Simulation summary

SrLaAu2 in P4/mmm; r2SCAN meta-GGA; V_zz at the Au nucleus: -5.47 ×10²¹ V/m²; quadrupole asymmetry parameter for gold: 0.35
rhombohedral SrPdPt₂Ga₄ in R3̄m, #166; r2SCAN meta-GGA; V_zz at the Pd nucleus: -0.29 ×10²¹ V/m²